DFT results

1. BaSrMn2F12 (R-3m, no. 166): SOGGA11 CBM effective mass 6.26 mₑ
2. Y3LuZn4P4O4 (Pm, no. 6): DFT-PBEsol CBM effective mass 0.40 mₑ
3. MgPb7Se4S4 (Cm): DFT-PBEsol CBM effective mass 0.18 mₑ
4. HfSSe (C2/c): HSE06+D3 (remark: doubtful) CBM effective mass 0.53 mₑ
5. Bi2Sb2STe5 (P2/m, no. 10): r2SCAN+rVV10 (remark: doubtful: the gap is so narrow that the bands may be inverted) CBM effective mass 0.11 mₑ
6. K2PbSnGeSe4 (Cm, no. 8): DFT (r2SCAN) CBM effective mass 0.35 mₑ
7. Ag2HgSiOSe3 (Cm, no. 8): BEEF-vdW CBM effective mass 0.14 mₑ
8. LiSr4B3N6 (Im-3m, no. 229): hybrid DFT (HSE06) CBM effective mass 0.38 mₑ
9. Hf2Zr3S7Se3 (Cm, no. 8), nanosheet, 1 layer: r2SCAN+rVV10 (remark: doubtful) CBM effective mass 0.49 mₑ
10. MgMoO4 (C2/c): DFT (LDA) CBM effective mass 2.71 mₑ
11. Cs2CoSeSF (P3m1, no. 156): DFT (r2SCAN) (remark: doubtful: a label or description may not fit the structure that was computed) CBM effective mass 0.92 mₑ
12. Li4SiGeS6 (Cm, no. 8): N12 CBM effective mass 0.51 mₑ